{"compound": "Li2Cd2Ag", "space_group": "P4/n", "system": "2 + 2 superlattice", "method": "r²SCAN", "remark": "doubtful", "mean Li–neighbor distance (12 nearest neighbors) [Å]": 2.947}